| Formula | Space group | Case | Functional | Remark | Result |
|---|---|---|---|---|---|
| AlIn<sub>2</sub>N<sub>3</sub> | I-4m2, #119 | - | HSE06 | - | calculated smallest direct gap 1.588 eV |
| ZnMg<sub>2</sub>N<sub>2</sub> (100) surface | C2/m, #12 | 9.3 Å slab | HISS | - | calculated smallest direct gap 2.493 eV |
| HgPdCs<sub>2</sub>Cl<sub>6</sub> (100) surface | I4/mmm, #139 | 11.1 Å slab | HSE03 | - | calculated smallest direct gap 2.477 eV |
| GaAlAsSb | Pmm2 | (010) surface, 18.8 Å film | HISS | - | calculated smallest direct gap 1.746 eV |
| RuN2 | Pnnm | (001) surface, 5.3 Å film | HSE06 | doubtful | calculated smallest direct gap 0.377 eV |
| Cu<sub>2</sub>BaP<sub>4</sub> (010) surface | Fddd, #70 | 5.0 Å slab | PBEsol | doubtful: the gap is so narrow that the bands may be crossed or inverted | calculated smallest direct gap 0.210 eV |
| Pb2SnSTe2 | P3m1 | (11-20) surface, 4.4 Å film | HISS | - | calculated smallest direct gap 2.129 eV |
| MgCa<sub>2</sub>O<sub>3</sub> (010) surface | Immm, #71 | 11.6 Å slab | HSE06 | - | calculated smallest direct gap 4.195 eV |
| GaInPAs (100) surface | Pmm2, #25 | 10.1 Å slab | HISS | - | calculated smallest direct gap 1.935 eV |
| ordered Ge<sub>0.75</sub>Si<sub>0.25</sub>C | Cm, #8 | - | PBEsol | doubtful: the gap is so narrow that the bands may be crossed or inverted | calculated smallest direct gap 0.197 eV |
| CoPTe | Pca2<sub>1</sub>, #29 | - | HSE06 | - | calculated smallest direct gap 1.283 eV |
| Ga4AlAs4Sb | R3m | (11-20) surface, 4.1 Å film | r2SCAN | - | calculated smallest direct gap 2.016 eV |
| ordered InP<sub>0.5</sub>Sb<sub>0.5</sub> | Cm, #8 | - | HISS+SOC | - | calculated smallest direct gap 0.658 eV; hole mass (harmonic mean over directions) 0.102 m_e |
| InAl2B2As5 | R3m | (11-20) surface, 7.6 Å film | r2SCAN | - | calculated smallest direct gap 1.227 eV |
| Ba<sub>2</sub>Ca<sub>2</sub>SbBiS | I4mm, #107 | - | HSEsol | - | calculated smallest direct gap 1.026 eV |
| WZnSr<sub>2</sub>O<sub>6</sub> (100) surface | I4/m, #87 | 11.1 Å slab | HSE12s | - | calculated smallest direct gap 4.180 eV |
| ordered Sr<sub>0.5</sub>Ca<sub>0.5</sub>Te<sub>2</sub> (100) surface | P4/nbm, #125 | 6.8 Å slab | HSE06 | - | calculated smallest direct gap 2.099 eV |
| MoLuO<sub>4</sub>Cl (001) surface | P-1, #2 | 13.0 Å slab | HSE06 | - | calculated smallest direct gap 3.816 eV |
| PdRb<sub>2</sub>I<sub>6</sub> (101) surface | I4/m, #87 | 19.0 Å slab | HSE06 | - | calculated smallest direct gap 1.112 eV |
| Na2AgAuTe2 | P-6m2 | (11-20) surface, 9.3 Å film | rMGGAC | - | calculated smallest direct gap 2.635 eV |
| BiCaLi (100) surface | Pnma, #62 | 11.5 Å slab | PBEsol | - | calculated smallest direct gap 0.428 eV |
| SnLiAs (10-11) surface | R-3m, #166 | 3.6 Å slab | GAM | - | calculated smallest direct gap 0.702 eV |
| Al<sub>2</sub>SbBi (110) surface | I-42d, #122 | 17.7 Å slab | PBEsol | - | calculated smallest direct gap 0.912 eV |
| TiCu<sub>2</sub>Li<sub>2</sub>S<sub>4</sub> (001) surface | I-42m, #121 | 22.5 Å slab | HISS | - | calculated smallest direct gap 3.295 eV |
| RaCoO6At | P312 | (11-20) surface, 5.2 Å film | LDA | - | calculated smallest direct gap 0.217 eV |
| CdNa<sub>2</sub>STe (11-20) surface | P3m1, #156 | 6.8 Å slab | MS-PBEl | - | calculated smallest direct gap 2.071 eV |
| Al<sub>2</sub>CuAsSe<sub>2</sub> (100) surface | I-4m2, #119 | 7.9 Å slab | HSE06 | - | calculated smallest direct gap 1.015 eV |
| Tl<sub>2</sub>Na<sub>3</sub>Br<sub>5</sub> | C2/m, #12 | - | mBEEF | - | calculated smallest direct gap 4.182 eV |
| ZnNa<sub>2</sub>PH (100) surface | P2<sub>1</sub>/m, #11 | 12.0 Å slab | HSE12 | - | calculated smallest direct gap 1.762 eV |
| NbNaK<sub>2</sub>Se<sub>4</sub> | - | (100)-cut slab, roughly 12 angstroms thick, using the ordered phase's crystallographic axes, outermost selenium atoms replaced by sulfur | HSE06 | - | calculated smallest direct gap 2.619 eV |
| SrHOBr (11-20) surface | P6<sub>3</sub>mc, #186 | 10.4 Å slab | HSE06 | - | calculated smallest direct gap 5.473 eV |
| ordered Hg<sub>0.25</sub>Zn<sub>0.75</sub>Se (11-20) surface | P3m1, #156 | 8.1 Å slab | r2SCAN | - | calculated smallest direct gap 1.892 eV |